Computed values

NdMg2SbO6 (R-3, No. 148), (2-1-16) face | r2SCAN | surface energy γ: 1.2 J m⁻²